DFT results

Task: estimate the r²SCAN+rVV10 result for barium calcium phosphide (Ba₂CaP₂) (P2₁/c).
Answer: distance to the next valence band 0.00 eV

Q: What does r²SCAN+rVV10 give for ZrTe3 (P21/m)?
A: The electrons per atom (filled shells, Zr 4d) is 3.0, the band centre from the Fermi level (filled shells, Zr 4d) is -2.38 eV, the electrons per atom (filled shells, Te 5s) is 1.8, the band centre from the Fermi level (filled shells, Te 5s) is -11.11 eV, the electrons per atom (filled shells, Te 5p) is 4.2 and the band centre from the Fermi level (filled shells, Te 5p) is -2.71 eV.

Q: What does r²SCAN+rVV10 give for RhSbTe₄ (P2/m)?
A: The bulk modulus is 51 GPa.

Q: What does r²SCAN+U give for Ag2CuPt2O6 (C2/m)?
A: The mean Bader charge (Ag) is 0.60 e, the mean Bader charge (Cu) is 1.24 e, the mean Bader charge (Pt) is 1.59 e and the mean Bader charge (O) is -0.94 e.

Q: What does r2SCAN give for magnesium scandium selenide (Mg₂ScSe₃) (C2/m)?
A: The electrons per atom (filled shells, Sc 3d) is 1.9, the band centre from the Fermi level (filled shells, Sc 3d) is -3.17 eV, the electrons per atom (filled shells, Se 4p) is 5.2 and the band centre from the Fermi level (filled shells, Se 4p) is -4.99 eV.

Q: What does r²SCAN+rVV10 give for barium gold phosphide (BaAu₂P) (I4̄m2)?
A: The states at Fermi level with spin-orbit coupling is 0.43 per eV per atom.

Task: estimate the r2SCAN result for Y4Rh2Ir (R-3m).
Answer: elastic constant (C11) 143 GPa, elastic constant (C12) 69.2 GPa, elastic constant (C13) 75.9 GPa, elastic constant (C33) 118 GPa, elastic constant (C44) 52.3 GPa and elastic constant (C14) 19.0 GPa

Task: estimate the r²SCAN+rVV10 result for C₃H₃NOS₂ (P2₁/c).
Answer: elastic constant (C11) 26.3 GPa, elastic constant (C12) 12.8 GPa, elastic constant (C13) 10.7 GPa, elastic constant (C22) 18.0 GPa, elastic constant (C23) 9.5 GPa and elastic constant (C33) 16.2 GPa

Task: estimate the r²SCAN+rVV10 result for Cs₃Ca₂I₂Br₅ (I4/mmm).
Answer: nearest neighbours (Ca–Br) 2.83 Å, nearest neighbours (Ca–I) 3.09 Å, nearest neighbours (Cs–I) 3.81 Å and nearest neighbours (Cs–Br) 3.82 Å

Q: What does r2SCAN give for Y₆P₃TeS₂ (C2/m)?
A: The states at the Fermi level per eV per atom of its element (Y 4d) is 0.55, the states at the Fermi level per eV per atom of its element (P 3p) is 0.067, the states at the Fermi level per eV per atom of its element (Te 5s) is 0.003, the states at the Fermi level per eV per atom of its element (Te 5p) is 0.090 and the states at the Fermi level per eV per atom of its element (S 3p) is 0.071.

Task: estimate the r2SCAN result for Y2CuP (Amm2).
Answer: electrons per atom (filled shells, Y 4d) 2.1, band centre from the Fermi level (filled shells, Y 4d) -2.23 eV, electrons per atom (filled shells, Cu 3d) 9.7, band centre from the Fermi level (filled shells, Cu 3d) -3.46 eV, electrons per atom (filled shells, P 3p) 4.0 and band centre from the Fermi level (filled shells, P 3p) -3.66 eV

Task: estimate the r2SCAN result for intermetallic Y₂MgRu (Pnma).
Answer: nearest neighbours (Y–Ru) 2.78 Å and nearest neighbours (Mg–Ru) 2.80 Å